the displacement of 2 H2O from aqueous [In(H2O)6]³⁺ by one C2H4NO2⁻ anion to form [In(C2H4NO2)(H2O)4]²⁺ (ligand, in any protonation state: glycinate) was studied in LC-ωPBE-D3(BJ)/SMD//B3LYP-D4 with no outer waters (remark: the same calculation in ωB97M-V/SMD missed its lab check; the method's mean absolute error on like measurements is 8.8 log units), where its log10 of the stability constant at 25 °C equals 20.9.
Within ωB97M-V/SMD//B3LYP-D4, the aqueous cleavage of the Si-N bond of Si(NH2)3-NHSiH3 (a cluster model of silicon nitride) by water (helped by acetic acid) (3 further explicit waters, etchant at 1 mol/L, associative path) (remark: this method missed its lab check; in ωB97M-V/SMD it lies below a neighboring minimum, so is no barrier from that side) is found to have a TS2 free energy referenced to the free reactants (H-transfer step, T = 25 °C) of -6.5 kJ mol⁻¹.
Within HSE06 on r2SCAN geometries, slip by 1/3[-12-10] on (10-10) in hexagonal InN (No. 186) (between atomic planes 2.01 Å apart, under 3% compressive strain along the plane's normal, counting the work against that constant stress) (remark: not checked against measurements; the cell has little or no gap) is found to have an unstable stacking-fault energy, relaxed only along the normal of 1726 mJ/m².
Within r2SCAN, an In atom (neighbours O at 2.10, 2.11, 2.17, 2.24 and 2.25 Å; nearest metal In at 3.10 Å; 3.14 Å from the defect) at an O vacancy (charge +1; the missing O was bonded to 2 Ga and 1 Zn; nearest metals Ga at 1.7 Å, Zn at 2.0 Å, Ga at 2.3 Å, Zn at 3.0 Å and In at 3.1 Å) in amorphous In-Ga-Zn oxide (In:Ga:Zn = 2:1:2) (remark: a learned potential made the glass; it may ionize in a larger cell; this form is never the stable one in HSE06) is found to have a s-like net spin within the atom's PAW radius of 0.003 electrons, a p-orbital spin population in the atom's PAW sphere of 0.000 electrons and a spin-up minus spin-down d occupation in the atom's PAW sphere of 0.000 electrons.